## Ca3 S1 Sr1 Te3 (Amm2)
GGA-PBEsol results
static relative permittivity: 13.9

## ordered Cd0.6Zn0.4Te (I-4m2)
GGA-PBEsol results
remark: doubtful
static relative permittivity: 12.1

## Al1 B2 Ga1 In1 N5 (Cm)
GGA-PBEsol results
static relative permittivity: 14.1

## Rb2KTcO4 (rubidium potassium technetium oxide) (I-4), under an applied pressure of 10 GPa
r2SCAN+D3(BJ)-ATM results
static relative permittivity: 6.3

## Ga1 P1 S1 Se3 (P1)
r²SCAN results
static relative permittivity: 8.8

## Ba2GeS4 (Ama2), on the lattice of Ba2SiS4
r²SCAN results
static relative permittivity: 10.7

## chalcopyrite zinc silicon nitride
GGA-PBEsol results
static relative permittivity: 9.6

## Ra2LaBiO6 (R-3)
GGA-PBEsol results
static relative permittivity: 28.0

## Sr2SiGeO6 (P21)
r²SCAN results
static relative permittivity: 10.2

## BeZn3Te4 (beryllium zinc telluride) (P-43m)
r²SCAN results
static relative permittivity: 10.0

## ordered Cs2Se0.5Te0.5 (P4/mmm)
GGA-PBEsol results
static relative permittivity: 6.5

## BaZnBO3F (P-6), +3% biaxial strain in the (11-20) plane
r2SCAN+D3(BJ)-ATM results
static relative permittivity: 11.6

## Ge1 N4 Si1 Sr2 (I-4)
GGA-PBEsol results
static relative permittivity: 14.9

## Cl2 I1 Na1 (C2/c)
GGA-PBEsol results
static relative permittivity: 9.7

## ordered Al0.25Ga0.75O (C2)
r²SCAN results
static relative permittivity: 15.7

## Ag2 B2 S2 Se1 Te1 (C2), (001) plane strained biaxially by +3.6%
r²SCAN results
static relative permittivity: 11.6

## BeZn3O4 (beryllium zinc oxide) (P-4m2)
r2SCAN+D3(BJ) results
static relative permittivity: 9.1

## IrSnTe (iridium tin telluride) (P21/c)
GGA-PBEsol results
remark: doubtful
static relative permittivity: 34.1

## Bi1 Na2 Se1 Te3 Y1 (Pm), (010) plane strained biaxially by +1%
r²SCAN results
static relative permittivity: 22.8

## Ag2 Mg1 S4 Si1 (I-42m)
r²SCAN results
static relative permittivity: 7.7

## ordered InTe0.5S0.5 (Pmn21), uniaxial strain ε = -1% along [001]
r²SCAN results
static relative permittivity: 14.8

## Pb4CdS5 (lead cadmium sulfide) (I4)
GGA-PBEsol results
remark: doubtful
static relative permittivity: 85.2

## Ge1 Na2 Pb1 Te4 (I-42m)
r²SCAN results
remark: doubtful
static relative permittivity: 22.9

## La2WN4 (lanthanum tungsten nitride) (Fddd)
r²SCAN results
static relative permittivity: 20.9